{"compound": "Mg0.75Cr0.25S", "space_group": "Fm-3m", "system": "random substitutional alloy", "method": "DFT (r2SCAN)", "avg. NN spacing (Mg–S) [Å]": 2.60, "avg. NN spacing (Cr–S) [Å]": 2.57}
{"compound": "K2Be(SeO4)2·2H2O(110) slab", "space_group": "P2_1/c", "system": "OH (out of O3H3) termination above H (out of SeH), O (out of O2H), OH (out of O2H), Se (out of SeH), O2H2 (out of O3H3) and 2 O", "method": "DFT (r2SCAN)", "surface energy [J m-2]": 0.3}
{"compound": "YPd2GeSi(001) slab", "space_group": "I4mm", "system": "half a layer of Ge termination above Y", "method": "DFT (r2SCAN)", "vacuum work function [eV]": 4.3}
{"compound": "carborundum", "space_group": "P3m1", "system": "C interstitial (C_i)", "method": "r²SCAN with HSE06 band edges", "number of unpaired electrons in the +2 charge state": 0.00, "number of unpaired electrons in the +1 charge state": 1, "number of unpaired electrons in the 0 charge state": 2, "number of unpaired electrons in the -1 charge state": 1}
{"compound": "cadmium(II) telluride", "method": "r²SCAN+rVV10", "calculated E_g (direct) [eV]": 1.17, "bandgap calculated with spin–orbit coupling (SOC) [eV]": 0.91, "experiment": "band gap = 1.5 eV (zinc blende), band gap = 1.5 eV (sphalerite, at Γ)"}
{"compound": "kesterite Ag2ZnSiSe4", "system": "vacant Si site (VSi)", "method": "r²SCAN with HSE06 band edges", "remark": "further charges may be stable", "number of unpaired electrons in the +2 charge state": 0.00, "number of unpaired electrons in the +1 charge state": 1, "number of unpaired electrons in the 0 charge state": 0.00, "number of unpaired electrons in the -1 charge state": 1, "number of unpaired electrons in the -2 charge state": 2, "number of unpaired electrons in the -3 charge state": 1}
{"compound": "V8Mn(110) slab", "space_group": "I4/mmm", "system": "3 V termination above V2Mn", "method": "DFT (r2SCAN)", "local magnetic moment of the topmost Mn atoms [μB]": 2.08}
{"compound": "kyawthuite (bismuth antimonate)", "system": "substitutional Sn on the Bi site (SnBi)", "method": "r²SCAN with HSE06 band edges", "transition level ε(+/0) measured from the VBM [eV]": 1.64, "transition level ε(+/0) measured down from the CBM [eV]": 2.65, "transition level ε(0/-) measured from the VBM [eV]": 2.39, "transition level ε(0/-) measured down from the CBM [eV]": 1.90}
{"compound": "CaZr2TeO8", "space_group": "Cmmm", "system": "substitutional F on the O site (FO), most favourable growth environment for this defect, position 4i, (x, y, z) = (0, 0.32, 0)", "method": "r²SCAN with HSE06 band edges", "defect formation energy with E_F halfway between the VBM and CBM [eV]": 0.18}
{"compound": "Hf2(CN2)N2", "space_group": "P-3m1", "system": "interstitial H, in the growth that favours it most", "method": "r²SCAN with HSE06 band edges", "defect formation energy with E_F halfway between the VBM and CBM [eV]": 1.33}
{"compound": "Sc1.875Al0.125O3", "space_group": "Ia-3", "system": "random alloy", "method": "DFT (r2SCAN)", "remark": "The cell didn't keep the structure that is given, since the atoms of one kind of site moved 0.12 Å together, so its values are those of a distorted form", "heat of mixing [meV atom⁻¹]": 15.7, "regular-solution interaction parameter [eV per shared site]": 0.670, "ρ [g/cm³]": 3.85, "relative volume of mixing ΔV_mix/V_Vegard [%]": 0.1}
{"compound": "Ag2SnTeS2", "space_group": "Imm2", "system": "substitutional Fe on the Sn site (FeSn), at the defect's most favorable μ limit", "method": "r²SCAN+rVV10 with HSE06 band edges", "remark": "further charges may be stable", "defect formation energy with E_F halfway between the VBM and CBM [eV]": 0.82}
{"compound": "Mg2GeSe4", "space_group": "Pnma", "system": "substitutional N on the Se site (NSe), on the 4c site with fractional coordinates (0.07, 0.25, 0.75)", "method": "r²SCAN with HSE06 band edges", "remark": "further charges may be stable", "transition level ε(0/-) measured from the VBM [eV]": 0.62, "transition level ε(0/-) measured down from the CBM [eV]": 1.81}
{"compound": "Cu2InAlS4", "space_group": "I-42m", "system": "substitutional Mg on the In site (MgIn), at the defect's most favorable μ limit", "method": "r²SCAN with HSE06 band edges", "defect formation energy with E_F halfway between the VBM and CBM [eV]": 0.07}
{"compound": "InTaCl6", "space_group": "R-3m", "method": "r²SCAN+rVV10", "heat of formation [eV per atom]": -1.5}
{"compound": "Ti2Ge(10-10) slab", "space_group": "P-62m", "system": "Ti termination above Ge, Ti and Ti2Ge", "method": "DFT (r2SCAN)", "vacuum work function [eV]": 4.0}
{"compound": "NbCo2B", "space_group": "P2_1/c", "system": "B_Co + Co_B antisite pair, charge: 0", "method": "DFT (r2SCAN)", "energy required to interchange two atoms on nearby lattice sites [eV]": 2.81}
{"compound": "YSc3O6", "space_group": "P2_1/m", "system": "vacant Sc site (VSc), at (0.45, 0.25, 0.33) on a 2e lattice site", "method": "r²SCAN with HSE06 band edges", "remark": "further charges may be stable", "number of unpaired electrons in the +1 charge state": 0.00, "number of unpaired electrons in the -1 charge state": 0.00, "number of unpaired electrons in the -2 charge state": 1, "number of unpaired electrons in the -3 charge state": 0.00}
{"compound": "HfZrO4", "space_group": "Pc", "system": "W on Hf's site next to Y on Zr's site, an ordered alloy", "method": "hybrid DFT (HSE06)", "remark": "some electrons of W_Hf–Y_Zr(-4) may be the host's own; some electrons of W_Hf(-3) may be the host's own", "association energy (energy cost of separating the pair) for W_Hf³⁻ + Y_Zr⁻ ⇌ (W_Hf-Y_Zr)⁴⁻ [eV]": -0.31}
{"compound": "TmFeO3", "space_group": "Pnma", "system": "(121) surface, ending in O over 2 O, O and O", "method": "r²SCAN+U", "remark": "4f levels left out", "energy of filled surface states above the top of the valence band [eV]": 0.57, "direction-averaged surface stress (tensile positive) [N/m]": 1.4}
{"compound": "magnesium monoxide", "system": "vacancy–B defect pair (VO–BMg)", "method": "PBE0", "remark": "B_Mg–v_O can rearrange into a lower defect", "transition level ε(3+/2+) measured from the VBM [eV]": 3.11, "transition level ε(2+/+) measured from the VBM [eV]": 4.24, "transition level ε(+/0) measured from the VBM [eV]": 5.70, "transition level ε(0/-) measured from the VBM [eV]": 6.14}
{"compound": "Ba3Sc4O9", "space_group": "R-3m", "method": "DFT (r2SCAN)", "heat of formation [eV per atom]": -3.5}
{"compound": "Sr2MnTeO6", "space_group": "I4/m", "system": "(001) surface, ending in half a plane of Sr over O, from the bulk band edges", "method": "hybrid DFT (HSE06)", "E_vac − E_VBM [eV]": 3.6}
{"compound": "InAsSe3", "space_group": "Cmc2_1", "system": "substitutional Mg on the In site (MgIn)", "method": "DD-RSH-CAM", "transition level ε(0/-) measured from the VBM [eV]": 0.01, "transition level ε(0/-) measured down from the CBM [eV]": 1.24}
{"compound": "PtSbTe4", "space_group": "P2/m", "method": "r²SCAN+rVV10", "calculated electronic band gap of a single layer [eV]": 0.00}
{"compound": "ScSbSe3", "space_group": "P2_1/m", "system": "Sc-on-Sb antisite (ScSb), at the defect's most favorable μ limit", "method": "r²SCAN+rVV10 with HSE06 band edges", "E_form at the VBM (q = 0) [eV]": 0.23}
{"compound": "ordered Ga0.875Al0.125As", "space_group": "F-43m", "system": "self-trapped hole (STH)", "method": "DFT (r2SCAN)", "remark": "no self-trapped carrier was found", "self-trapping energy [eV]": 0.00}
{"compound": "HfSnO4", "space_group": "Cmmm", "system": "O interstitial (O_i), at the defect's most favorable μ limit", "method": "r²SCAN with HSE06 band edges", "remark": "further charges may be stable", "E_form at the VBM (q = 0) [eV]": 3.17, "E_form at the VBM (q = -1) [eV]": 6.04, "E_form at the VBM (q = -2) [eV]": 8.39}
{"compound": "AgMg2InS4", "space_group": "I-42m", "system": "neutral vacant S site (VS), S-rich", "method": "DFT (r2SCAN)", "E_form [eV]": 3.0}
{"compound": "Cu2CdSiTe2S2", "space_group": "Fmm2", "system": "Si vacancy", "method": "hybrid DFT (HSE06)", "transition level ε(2+/+) measured from the VBM [eV]": 0.15, "transition level ε(2+/+) measured down from the CBM [eV]": 1.02, "transition level ε(+/0) measured from the VBM [eV]": 0.29, "transition level ε(+/0) measured down from the CBM [eV]": 0.88, "transition level ε(0/2-) measured from the VBM [eV]": 0.48, "transition level ε(0/2-) measured down from the CBM [eV]": 0.69}
{"compound": "CaF2", "space_group": "Fm-3m", "system": "Y on Ca's site next to Y on Ca's site", "method": "hybrid DFT (HSE06)", "remark": "the host may rearrange around Y_Ca–Y_Ca(0)", "association energy (energy cost of separating the pair) for neutral defects [eV]": 1.10}
{"compound": "clinopyroxene ZnSiO3", "space_group": "C2/c", "system": "Zn on Si's site", "method": "r²SCAN with HSE06 band edges", "remark": "further charges may be stable", "full width at half maximum of the emission band at 300 K for electron capture at charge -1 [eV]": 0.62}